Computed values

B substituting for Si at the coincidence interface of C54 TiSi2(001) with Ta-terminated WC-type TaN(0001), substituting for Si 0.6 Å from the interface plane, one solute atom per 1.38 nm², matched at 7:19 surface cells, rotated by 4.2°, TaN strained by -1.2% and -1.8%, with a the shortest axis and c the longest
functional: r2SCAN meta-GGA
remark: not checked against measurements; an idealized interface, with no sites tried inside the TaN; the host has moments that may be an artifact
segregation energy from substitutional solution in the TiSi2 bulk (negative when the solute is bound): -1.24 eV

amorphous InGaZnO4 (a-InGaZnO4), O atom (bonded to 1 In, 1 Ga and 1 Zn; 3.67 Å from the defect) at an O vacancy holding one H (charge -1; as H on metal; the missing O was bonded to 1 In, 2 Ga and 1 Zn; nearest metals Zn at 1.8 Å, Ga at 2.2 Å, Ga at 2.4 Å, In at 2.5 Å and Ga at 2.9 Å)
functional: HSE06 on r2SCAN geometries
remark: such values missed their lab check; a learned potential made the glass; it may ionize in a larger cell; metals trap two of the electrons, and in HSE06 such forms are almost never as stable as charge +1; includes a lasting rearrangement of the glass
NQCC C_Q for ¹⁷O: 5.92 MHz

gas-phase reaction CuCp(C2Me2) → CuCp + butyne, C2Me2: 2-butyne, butyne: 2-butyne
functional: a collision-limit estimate on r2SCAN-D4//PBE0-D3(BJ)
remark: not checked against measurements
maximum possible log10 k∞ at 200 °C, k∞ in s⁻¹: -6.1
maximum possible log10 k∞ at 300 °C, k∞ in s⁻¹: -2.1
maximum possible log10 k∞ at 400 °C, k∞ in s⁻¹: 0.7

bare monoclinic HfO2(001), etch step PF3(g) → F (on 2 Hf) + PF2 (on 1 Hf and 1 O) (PF3 breaking its P-F bond), 1.06 nm² cell
functional: RPBE//r2SCAN+rVV10
remark: not checked against measurements; the surface is metastable, as it has a lower form
energy barrier from the adsorbed state: 0.15 eV
transition-state energy vs. reactants at infinite separation: 0.30 eV
transition-state energy relative to the final state, E_TS − E_FS: 2.19 eV
overall barrier height, max(E_j − E_i) for state j after state i: 0.30 eV

Si (space group Fd-3m), coherent twin boundary with (111) as the twin plane, normal strain of +3% across the plane (positive = tensile), σ_⊥ held at the resulting value and its work included
functional: HSE06 on r2SCAN geometries
remark: not checked against measurements
fault energy per unit area: 11.2 mJ/m²

amorphous SiO2 surface with an OH density of 4.1 nm⁻², reaction O-H* + Ru(tmm)(CO)3 → O-Ru(CO)3(tmm·H)* (Ru(tmm)(CO)3 = tricarbonyl(trimethylenemethane)ruthenium) at a full inhibitor layer of tris(dimethylamino)(methyl)silane (bound by SiMe(NMe2)3 + H* → SiC5H15N2* + C2H7N; 1.4 per nm²), 1.45 nm² surface unit cell, gas-phase pressure of 10 Pa
functional: transition-state theory on ωB97M-V//r2SCAN+rVV10
remark: not checked against measurements; from a constrained structure, not a true saddle; one patch of a glass that a learned potential made; the slab has a lower form; with estimated vibrations
k_B T² d ln k/dT for the reaction from the adsorbed state at 250 °C: 1.53 eV
log k (base 10, k in s⁻¹) for the surface reaction from the adsorbed state at 250 °C: -2.8
log10 of the back-reaction rate constant in s⁻¹ at 250 °C: 0.6
log10 of the one-way (forward) rate per site in s⁻¹ at 250 °C, with no reverse reaction: -10.6

gas-phase dissociation CoCp(CO)(N2) → Co(CO)(N2) + Cp
functional: ωB97M-V//ωB97X-D3(BJ)
remark: not checked against measurements; a ground state's spin is unsure
BDE at 0 K: 2.94 eV

bare (0001) face of ruthenium, reaction Ru(EtCp)2 → C14H17Ru* + H* (by C-H scission; Ru(EtCp)2 = bis(ethylcyclopentadienyl)ruthenium) at a full inhibitor layer of chlorotrimethylsilane (bound by SiMe3Cl → SiC3H8Cl* + ½ H2; 1.9 per nm²), slab cell with a surface area of 1.57 nm²
functional: r2SCAN+rVV10
remark: an unconfirmed saddle; other bonds change too; the inhibitors move aside, over an unknown barrier
d_TS(C–H), reacting atoms: 1.44 Å
d_TS(H–Ru), reacting atoms: 1.63 Å
d_TS(C–Ru), reacting atoms: 2.53 Å

the gas-phase dissociation TiHF2⁻ → TiF2 + H⁻
functional: ωB97M-V//ωB97X-D3(BJ)
remark: not checked against measurements
dissociation energy D_0: 3.16 eV

3C-SiC (space group F-43m), Gd on C's site, charge +3, Gd relaxed off the site
functional: HSE06 hybrid DFT
remark: from a small supercell, whose images affect the defect strongly
on-site force constant of Gd along the softest direction: 8.9 eV/Å²
middle eigenvalue of the on-site force-constant matrix of Gd: 20.5 eV/Å²
largest eigenvalue of the on-site force-constant matrix of Gd: 34.6 eV/Å²

non-crystalline AlN, reaction Al-N + HF → Al-F + H-N of one molecule with one Al-N bond, one typical site: 1.9 Å bond, attacked Al with 4 N neighbors, leaving N with 4 Al neighbors, angles to the bond 112°, 116° and 121°
functional: r2SCAN on r2SCAN+rVV10 geometries
remark: the same calculation in r2SCAN+rVV10 missed its lab check on reaction energies; a learned potential made the glass; other bonds change too; the search is unsure in glasses with a metal; the molecule falls apart with no barrier; the attacked bond doesn't fully break
E(product) − E(empty glass) − E(free molecule): 0.42 eV

VN/Hf0.5Zr0.5O2/VN capacitor (polar Pca2_1 (001) film, (110) electrodes, short-circuited), 8 cation planes thick, ordered alloy, rock-salt VN strained to fit the film, single domain, polarization counted from cubic fluorite
functional: PBEsol on r2SCAN+rVV10 geometries
remark: the same calculation in HSE06 missed its lab check; the electrode is strained by up to 6.4%; an electrode reconstructed; an interface reacted
n-type SBH (polarization away from the interface): 1.69 eV
Φ_n (P pointing toward the interface): 1.41 eV
p-type SBH (polarization away from the interface): 2.36 eV
hole Schottky barrier height with polarization pointing toward the interface: 2.64 eV

β-Si3N4(0001) with 6.0 NH2 and 6.0 NH per nm², reaction N-SiH2I* + NH2 → N-SiHI* + NH3 (hydrogen abstraction by a radical; following N-H* + SiH2I2 → N-SiH2I* + HI; the grafted Si is bonded to one NH of the surface), 1.50 nm² cell
functional: HSE06-D3(BJ)//r2SCAN+rVV10
remark: not checked against measurements
reaction energy from separated reactants to separated products: -1.01 eV
energy of reaction with all products still adsorbed, relative to the isolated reactants: -1.33 eV
E_des of the gas-phase product: 0.32 eV

rs-Al0.75Sc0.25N with 2.08 cation% Lu, fully relaxed Al35Sc12LuN48 supercell, one special quasi-random structure
functional: r2SCAN+rVV10
remark: not checked against measurements
a-axis length: 4.188 Å

Ni2B (space group I4/mcm)
functional: RPBE//rev-vdW-DF2
remark: not checked against measurements
enthalpy of formation at 298 K (harmonic approximation): -0.286 eV atom⁻¹

HCl/In2O3(111) (bixbyite phase, coverage 10.1 nm⁻², clean starting surface), removal of one surface atom as H2O(g), A = 1.78 nm² per surface cell
functional: HSE06//r2SCAN+rVV10
remark: not checked against measurements; a rebuilt layer, which a real surface needn't reach; an upper bound
removal energy at the easiest site found, with any ligands taken from the surface: 0.10 eV